Calculated properties

When a C atom (in CH3Zn; bonded to 3 H and Zn) of reacted ZnMe2 (split into CH3Zn (on Ru) and CH3 (on Ru)) on adsorbate-free Ru(0001) (coverage = 0.99/nm2) is calculated with r2SCAN ΔSCF on r2SCAN+rVV10 geometries (remark: not checked against measurements; other products may be lower), the initial-state part of the C 1s shift (relative to C bonded to 3 H and Zn in gaseous ZnMe2, after adding the adsorbate-free surface's work function) is 0.45 eV. We ran r2SCAN ΔSCF on r2SCAN+rVV10 geometries on a C atom (in C4F6; bonded to F and 2 C; one of 2 alike) of reacted octafluorocyclobutane (split into C4F6 (on Ti) and 2 × F (on Ti)) on pristine TiN(100) (coverage = 0.86/nm2) (remark: not checked against measurements; other products may be lower) and found that its initial-state part of the C 1s shift (relative to C bonded to 2 F and 2 C in gaseous C4F8, after adding the adsorbate-free surface's work function) is -2.81 eV. When a C atom (bonded to O and Mo, and to Si of the surface) of intact adsorbed Mo(CO)6 on clean Si(100)-p(2×2) surface with asymmetric dimers (coverage = 0.85/nm2) is calculated with r2SCAN ΔSCF on r2SCAN+rVV10 geometries (remark: not checked against measurements; at best metastable, as a reacted form is lower), the initial-state part of the C 1s shift (relative to C bonded to O and Mo in gaseous hexacarbonylmolybdenum) is -0.16 eV.